Simulation summary

According to r2SCAN molecular dynamics, one impact of a neutral 35 eV Ar atom on bare m-HfO₂(1̄11) surface (projectile launched perpendicular to the surface, aimed to miss oxygen 1.2 Å deep by 0.80 Å and hafnium 1.2 Å deep by 1.59 Å, 0 K substrate, depths taken from the highest host atom, negative above it) (remark: one trajectory, not a mean) has a projectile KE after 1 fs of 35.03 eV, a projectile KE after 6 fs of 35.05 eV, a projectile KE after 11 fs of 34.89 eV, a projectile KE after 16 fs of 33.59 eV, a projectile KE after 21.3 fs of 27.01 eV and a projectile KE after 29.2 fs of 8.80 eV.

According to r2SCAN molecular dynamics, one impact of a neutral 25 eV Ar atom on Si(100)-(2×1), with one Cl on each dimer atom (incident along the normal, on a line that passes 0.51 Å from Cl 1.9 Å above the top and 0.27 Å from Si at the top, slab at 0 K, depths below the host's highest atom, negative above it) (remark: one trajectory, not a mean) has a projectile KE after 1.2 fs of 25.01 eV, a projectile KE after 7.1 fs of 24.93 eV, a projectile KE after 13.1 fs of 23.87 eV, a projectile KE after 19.4 fs of 17.39 eV, a projectile KE after 24.1 fs of 8.49 eV and a projectile KE after 29.8 fs of 3.26 eV.

According to r2SCAN molecular dynamics, one impact of a neutral 25 eV He atom on bare W(100) (incident along the normal, on a line that passes 0.35 Å from W 1.5 Å below the top and 1.87 Å from W 3.1 Å below the top, slab at 0 K, depths below the host's highest atom, negative above it) (remark: one trajectory, not a mean) has a projectile KE after 11.1 fs of 3.19 eV, a projectile KE after 13.3 fs of 17.10 eV, a projectile KE after 18.5 fs of 18.63 eV, a projectile KE after 22.6 fs of 21.89 eV, a projectile KE after 26.5 fs of 22.32 eV and a projectile KE after 30.5 fs of 22.42 eV.

At the r2SCAN molecular dynamics level, one impact of a neutral 50 eV Ar atom on SiO₂ (amorphous, 1.4 free OH/nm²) (incident at 75° from the normal, on a line that passes 1.57 Å from O 0.6 Å below the top and 1.87 Å from O 0.4 Å below the top, slab at 0 K, depths below the host's highest atom, negative above it) (remark: one trajectory, not a mean; a learned potential made the glass) shows a projectile KE after 0.8 fs of 50.01 eV, a projectile KE after 5 fs of 49.99 eV, a projectile KE after 9.2 fs of 49.96 eV, a projectile KE after 13.4 fs of 49.69 eV, a projectile KE after 17.6 fs of 48.28 eV and a projectile KE after 21.9 fs of 44.66 eV.

At the r2SCAN molecular dynamics level, one impact of a neutral 66 eV Ar atom on (0001)-oriented graphite (normal incidence, impact parameters 0.70 and 0.72 Å to two top-layer C atoms, slab at 0 K, depth measured from the topmost host atom, positive inward) (remark: one trajectory, not a mean) shows a projectile KE after 23.8 fs of 14.44 eV, a projectile KE after 31.4 fs of 13.32 eV, a projectile KE after 135.1 fs of 2.69 eV, a projectile KE after 305.7 fs of 0.04 eV, a projectile KE after 476.9 fs of 1.42 eV and a projectile KE after 681.1 fs of 0.05 eV.

At the r2SCAN molecular dynamics level, one impact of a neutral 4 eV Xe atom on bare Pt(111) (incident at 45° from the normal, on a line that passes 1.34 Å from Pt at the top and 1.03 Å from Pt at the top, slab at 0 K, depths below the host's highest atom, negative above it) (remark: one trajectory, not a mean) shows a projectile KE after 1.3 fs of 4.06 eV, a projectile KE after 27.2 fs of 4.10 eV, a projectile KE after 53.6 fs of 4.13 eV, a projectile KE after 80 fs of 4.07 eV, a projectile KE after 107 fs of 3.69 eV and a projectile KE after 136.1 fs of 2.84 eV.

At the r2SCAN molecular dynamics level, one impact of a neutral 5 eV H atom on NH₂- and NH-terminated a-Si₃N₄ (rearranged structure) (projectile launched perpendicular to the surface, aimed to miss nitrogen 4.2 Å deep by 1.12 Å and silicon 5.2 Å deep by 0.41 Å, 0 K substrate, depths taken from the highest host atom, negative above it) (remark: the total energy wasn't well conserved; one trajectory, not a mean; a learned potential made the glass) shows a projectile KE after 0.3 fs of 5.02 eV, a projectile KE after 2.3 fs of 5.03 eV, a projectile KE after 4.4 fs of 5.03 eV, a projectile KE after 6.4 fs of 5.03 eV, a projectile KE after 8.4 fs of 5.04 eV and a projectile KE after 10.4 fs of 5.04 eV.

At the r2SCAN molecular dynamics level, one impact of a neutral 5 eV O atom on bare Cu(111) (incident along the normal, aimed at a point 0.1 Å from the highest Cu atom, on a line that passes 0.10 Å from Cu at the top and 1.36 Å from Cu 2.1 Å below the top, slab at 0 K, at the moment of the greatest force on the projectile) (remark: the total energy wasn't well conserved; one trajectory, not a mean) shows an E_kin,proj of 0.25 eV.

According to r2SCAN molecular dynamics, one impact of a neutral 25 eV Ar atom on clean (0001) surface of ruthenium (impact along the surface normal, target point offset 0.1 Å from the highest Ru, initial lateral distances 0.10 Å to top Ru and 1.48 Å to subsurface Ru (2.0 Å deep), substrate temperature 0 K, depths referenced to the highest host atom, positive inward) (remark: one trajectory, not a mean) has a projectile KE after 1.2 fs of 25.03 eV, a projectile KE after 7.1 fs of 24.99 eV, a projectile KE after 13 fs of 24.88 eV, a projectile KE after 19 fs of 23.81 eV, a projectile KE after 25.5 fs of 10.96 eV and a projectile KE after 28.4 fs of 1.62 eV.

At the r2SCAN molecular dynamics level, one impact of a neutral 35 eV Ar atom on bare MgO(100) (incident along the normal, on a line that passes 1.09 Å from O at the top and 1.11 Å from Mg at the top, slab at 0 K, depths below the host's highest atom, negative above it) (remark: the total energy wasn't well conserved; one trajectory, not a mean) shows a projectile KE after 28 fs of 8.59 eV, a projectile KE after 42.1 fs of 2.22 eV, a projectile KE after 113 fs of 2.20 eV, a projectile KE after 141.8 fs of 5.45 eV, a projectile KE after 176.4 fs of 7.25 eV and a projectile KE after 198.3 fs of 7.27 eV.